Calculated properties

r²SCAN+rVV10 gives HfO2:(Sr,Ta) in the polar Pca2₁ phase, on 3.12% and 6.25% of cation sites respectively (stress-free, one quasi-random Hf29Ta2SrO64 cell, uniform polarization reversal with oxygen crossing the cation planes, through Pbcm) (remark: not checked against measurements) a switching barrier of 158.3 meV per formula unit, an energy of the reversed state relative to the start, with the dopants left in place of -0.3 meV per formula unit and a spontaneous polarization (half the charge switched along c) of 67.7 μC/cm². LDA gives Hf0.5Zr0.5O2:(Sc,V) in the polar Pca2₁ phase, on 9.38% and 9.38% of cation sites respectively (stress-free, one quasi-random Hf13Zr13Sc3V3O64 cell, lowest unconstrained path found for polarization reversal in 32 formula units) (remark: not checked against measurements) a switching barrier of 15.8 meV per formula unit.